Be2ZnP6 (P-1) / DFT-r2SCAN / density ρ: 2.90 g/cm3 / ΔE vs. competing phases: 4 meV per atom / E_coh: 3.65 eV/atom
La3MnGaSe7 (P63) / r2SCAN+rVV10 / largest atomic magnetic moment: 4.32 Bohr magnetons / saturation magnetisation μ_0M_s: 0.00 T / E(lowest non-FM order) − E(FM): -77 meV per magnetic atom
LiCu7Mo3O16(ClO4) (Pm) / r2SCANh / ΔEf: -1.20 eV/atom
ullmannite-type IrSbSe (P213) / r2SCAN+rVV10 / ΔEf: -0.55 eV/atom
Hf3Si (P42/n) / DFT-r2SCAN / ΔEf: -0.55 eV/atom
Ba2PbTiO6 (Cm) / an optimally tuned hybrid (PBE-based, with a spin-orbit correction) / min. direct gap minus Eg (optimally tuned hybrid DFT): 0.00 eV
Ni3Be (I4/mmm) / DFT-r2SCAN / elastic shear modulus: 81 GPa / Young's modulus of elasticity: 214 GPa
Sr16LaZr7O32 (P-1) / r2SCAN0 / ΔEf: -3.34 eV/atom
Zr2(CN2)N2 (P-3m1) / DFT-r2SCAN / average volume per atom: 12.6 Å^3/atom
Nb7Ru6B8 (P6/m) / DFT-r2SCAN / net spin moment: 0.00 μB/atom
(120) CrPa2O8 surface (P-1), spin-restricted / DFT-r2SCAN / surface energy: 0.52 J/m^2
Sc5Zr3 (Amm2) / DFT-r2SCAN / bulk modulus: 70 GPa